compound, theory, result
elimination of C2H4 from F3Si-CH2CH2F, MP2 (PySCF), reaction barrier 1.272 eV
elimination of C2F4 from F3Si-CF2CF3, "MP2 (Psi4, basis: jun-cc-pV(Q+d)Z)", reaction barrier 2.001 eV
the reaction of HF and CH3OH with F3Si-OSiF3, "CCSD(T) (Psi4, jul-cc-pV(D+d)Z)", reaction barrier -0.489 eV
reaction of HF with the H2Si unit of an H-terminated Si3O3 ring, "MP2 (PySCF, basis: jun-cc-pV(Q+d)Z)", reaction barrier 0.770 eV
elimination of CO from F(H3SiO)2Si-OCF, CCSD(T) at the basis limit, reaction barrier 0.532 eV; reaction energy -2.454 eV
the reaction of two HF with F(H3SiO)2Si-OSiH3, CCSD(T) at the basis limit, reaction barrier 0.259 eV
elimination of SiF2 from F3Si-SiF3, CCSD(T) at the basis limit, reaction barrier 2.087 eV; reaction energy 1.121 eV